Simulation summary

- hydrolytic cleavage of the silicon–oxygen bond of the SiO2 model compound Si(OSiH3)F2-OSiH3 by H2O in an aqueous medium, in neat water with 2 additional explicit waters, associative route: r2SCAN-D4/SMD//B3LYP-D4 (remark: this method missed its lab check; the change with temperature is unreliable) log10 of the pseudo-first-order Eyring rate constant per bond in s⁻¹ at 80 °C in pure water 4.0, log10 of the pseudo-first-order Eyring rate constant per bond in s⁻¹ at 160 °C in pure water 3.7
- low-k OSG Si-C scission by 2 HF (aqueous, cluster model Si(OH)2F-CH3), associative route in 1 M pre-associated etchant with 3 extra explicit solvent waters: r2SCAN-D4/SMD//B3LYP-D4 (remark: this method missed its lab check; the change with temperature is unreliable; B3LYP-D4 and ωB97M-V disagree, so the saddle may be misplaced) log10 of the reaction rate per bond in 1/s from the Eyring equation at 80 °C with the preassociated etchant complex at 1 M -7.3
- NH2O⁻-induced splitting of SiH(OH)2-GeH3 (SiGe model cluster) at its Si–Ge bond under aqueous conditions, extra explicit waters: 3, etchant: 1 M, mechanism: associative: ωB97M-V/C-PCM//B3LYP-D4 (remark: this method missed its lab check; the change with temperature is unreliable; ωB97M-V's barriers for Ge and SiGe are far above those from measured etch rates) common logarithm of the transition-state theory (TST) rate per bond per second in 1 molar etchant at 80 °C 6.5
- the aqueous cleavage of the Si-Si bond of Si(SiH3)(OH)2-SiH3 (a cluster model of silicon) by HF2⁻, 6 further explicit waters, etchant at 1 mol/L, associative path: LC-ωPBE-D3(BJ)/SMD//B3LYP-D4 (remark: this method missed its lab check; the change with temperature is unreliable) common logarithm of the transition-state theory (TST) rate per bond per second in 1 molar etchant at 80 °C 0.4